Calculated properties

Formula  Symmetry  Case  Functional  Remark  Result
Zn4SeS3  P-43m  Pt on Zn's site, an ordered alloy  r2SCAN with HSE06 band edges  spin-orbit coupling matters here, and is left out; less sure for a partly filled d or f shell; the host's gap may be too narrow  transition level above valence band (+1/0) 0.82 eV; transition level below conduction band (+1/0) 2.21 eV; transition level above valence band (0/-1) 1.78 eV; transition level below conduction band (0/-1) 1.25 eV; transition level above valence band (-1/-2) 2.60 eV; transition level below conduction band (-1/-2) 0.43 eV
Pb/F co-substituted anatase TiO2 with 1 Pb on the Ti sublattice and 2 F on the O sublattice per 16 f.u.  -  energetically most favorable arrangement found, stress-free cell (P-4m2)  DFT-PBEsol  not checked against measurements  lowest zone-center optical phonon (48-atom cell, no LO-TO splitting) 49 cm-1; highest zone-center optical phonon (48-atom cell, no LO-TO splitting) 827 cm-1
bimolecular gas-phase addition step CH3OH + OsO4 → OsO3(CH3O)(OH)  -  -  ωB97M-V//ωB97X-D3(BJ)  not checked against measurements  reaction enthalpy at 298 K 62.1 kJ/mol; Gibbs energy of reaction at 100 °C and 1 bar 120.1 kJ/mol; Gibbs energy of reaction at 200 °C and 1 bar 135.9 kJ/mol; Gibbs energy of reaction at 300 °C and 1 bar 151.4 kJ/mol; Gibbs energy of reaction at 400 °C and 1 bar 166.8 kJ/mol
(110) face of In0.5Ga0.5As with no adsorbed species  -  recoil ejection of Ga from the surface, kick 50° from the outward normal at a random open azimuth to the Ga atom with 3 Ga-As bonds to the surface, 0.84 Å below the highest atom, 1.46 nm² cell at 0 K, single trajectory after a 11.49 eV recoil  r2SCAN molecular dynamics  -  magnetic moment within the Ga's atomic spheres (at 14.27 fs) 0.00 μB; magnetic moment within the Ga's atomic spheres (at 29.9 fs) 0.14 μB; magnetic moment within the Ga's atomic spheres (at 44.45 fs) 0.02 μB; magnetic moment within the Ga's atomic spheres (at 61.23 fs) 0.00 μB; magnetic moment within the Ga's atomic spheres (at 80.24 fs) 0.00 μB; magnetic moment within the Ga's atomic spheres (at 97.58 fs) 0.00 μB
a-SiOCN (11 at.% H, Si40O40N18C10H14 supercell)  -  reaction Si-C + CH3OH → Si-OCH3 + H-C of one molecule with one Si-C bond, average of 3 typical bonds  rev-vdW-DF2 on r2SCAN+rVV10 geometries  barely checked against measurements; the glass is a bond-switching model; probably about 0.2 eV too low, to judge by coupled cluster on molecules  transition-state energy (relative to the free gas and the empty glass) 2.28 eV; activation barrier (from the molecule's lowest state beside the bond) 2.77 eV
monoclinic zirconia  -  H–Si complex (H_i–Si_Zr), charge 0, spin 1/2, about C1 symmetry, nucleus: O with 1 H at 1.00 Å and 3 Zr at 2.17 to 2.26 Å, 2.92 Å from the atom with the most spin  hybrid DFT (HSE06)  this charge is never the stable one  isotropic ¹⁷O hyperfine coupling a -66.0 MHz; axial ¹⁷O hyperfine coupling b (A∥ = a + 2b) -14.4 MHz; quadrupole coupling eQVzz/h of ¹⁷O -5.62 MHz; field-gradient asymmetry η 0.03; net spin on the atom (in its Voronoi cell) 0.081 electrons; net s spin on the atom (in its PAW sphere) 0.008 electrons
amorphous InGaO_x (In/Ga = 1/5)  -  O atom (bonded to 3 Ga; 2.44 Å from the defect) at interstitial H (charge -1; as a hydroxyl; nearest metals Ga at 2.4 Å, Ga at 2.5 Å, In at 2.6 Å, Ga at 3.0 Å and Ga at 3.1 Å)  DFT (r2SCAN)  not checked against measurements; a learned potential made the glass; metals trap two of the electrons, and in HSE06 such forms are almost never as stable as charge +1; without the cell's charged background, about 0.2 eV higher per unit of positive charge; with the core hole its sign may differ  initial-state O 1s binding-energy shift (relative to its element's mean in the defect-free film) 0.54 eV; initial-state O 1s binding-energy shift (relative to the same atom without the defect) -0.40 eV
bare Al(111) substrate  -  ordered monolayer of the phosphonic acid C8H19O3P (R-PO(OH)2 → RPO3H* + ½ H2, R = octyl), Γ = 4.84 molecules nm⁻², 1/cell  r2SCAN+rVV10 on rev-vdW-DF2 geometries  this kind of calculation missed its lab check; such changes were mostly too negative; a thicker slab binds a little more weakly  change in work function on coating -2.22 eV
monoclinic (P21/c) Hf0.25Zr0.75O2 with Ba on 6.25% of the cation sites and compensating vacancies on 3.12% of the O sites  -  stress-free, one quasi-random Zr23Hf7Ba2O62 cell  HSE06 on r2SCAN+rVV10 geometries  not checked against measurements  highest filled level relative to the polar Pca21 phase's (aligned at the anions) -0.04 eV; lowest empty level relative to the polar Pca21 phase's (aligned at the anions) 0.02 eV
CH3CH(CH3)OH(a) → CH3CH(CH3)O(a) + H(a) on Ru(0001) precovered with 2.9 trimethylenemethane/nm²  -  1.02 nm² cell, tmm: trimethylenemethane  rev-vdW-DF2  -  O-H distance in the transition state (breaking bond) 1.42 Å; magnitude of the transition state's imaginary frequency (rigid slab) 1100 cm-1; net Bader charge on the adsorbate in the transition state -0.39 e; zero-point correction to the forward barrier -0.23 eV
amorphous In-Ga-Zn oxide (In:Ga:Zn = 5:1:3)  -  Zn atom (with a share of the trapped electrons; neighbours O at 2.00, 2.02 and 2.03 Å; nearest metal Ga at 2.46 Å; 1.57 Å from the defect) at an O vacancy (charge 0; the missing O was bonded to 1 In, 1 Ga and 1 Zn; nearest metals Ga at 1.4 Å, Zn at 1.6 Å, In at 2.1 Å, Zn at 3.3 Å and Zn at 3.4 Å)  DFT (r2SCAN)  a learned potential made the glass  gain of s electrons in the atom's sphere (relative to the same atom without the defect) 0.06
silicon  -  Cu–Ge complex (Cu_i–Ge_Si), charge 0, spin 1/2, about C2v symmetry, nucleus: Si with 4 Si at 2.36 to 2.39 Å and 1 Cu at 2.71 Å, 2.71 Å from the atom with the most spin  DD-PBE0 on HSE06 geometries  probably depends on the cell's size; the isotropic part lacks core polarization  isotropic ²⁹Si hyperfine coupling a -25.3 MHz; axial ²⁹Si hyperfine coupling b (A∥ = a + 2b) -0.20 MHz